{"compound": "amorphous mixed oxide of indium, gallium and zinc in the atomic proportions 3:2:1", "system": "O atom (neighbours Ga at 1.83 Å (which has 4 O), Ga at 1.88 Å (4 O), Ga at 1.92 Å (5 O); 2.4 Å from the defect) at an O vacancy (charge 0; the missing O was bonded to 2 In and 2 Ga; nearest metals In at 1.9 Å, Ga at 2.2 Å, In at 2.3 Å, Ga at 2.4 Å and In at 2.9 Å), broadened by 1 eV, energy scale aligned to the experimental peak of ZnO", "method": "r²SCAN with a full core hole", "remark": "such values missed their lab check; a learned potential made the glass", "onset of the O K-edge absorption (where the cross-section reaches 0.25 Mb) [eV]": 532.85, "centroid of the O K-edge absorption (over 528 to 548 eV) [eV]": 538.91, "peak energy of the O K-edge absorption (1st of 3 peaks) [eV]": 535.4, "peak energy of the O K-edge absorption (2nd of 3 peaks) [eV]": 536.9, "peak energy of the O K-edge absorption (3rd of 3 peaks) [eV]": 541.6}
{"compound": "amorphous In-Ga-O with In:Ga = 1:5", "system": "O atom (of a hydroxyl; neighbours Ga at 1.84 Å (which has 4 O), Ga at 1.89 Å (5 O); H at 1.027 Å; 1.03 Å from the defect) at interstitial H (charge +1; as a hydroxyl; nearest metals Ga at 2.3 Å, Ga at 2.5 Å, In at 2.8 Å, Ga at 2.8 Å and In at 3.3 Å), broadened by 1 eV, energy scale aligned to the experimental peak of ZnO", "method": "r²SCAN with half a core hole", "remark": "such values missed their lab check; a learned potential made the glass; includes a lasting rearrangement of the glass", "onset of the O K-edge absorption (where the cross-section reaches 0.25 Mb) [eV]": 533.64, "centroid of the O K-edge absorption (over 528 to 548 eV) [eV]": 540.76, "peak energy of the O K-edge absorption (the only peak) [eV]": 541.6}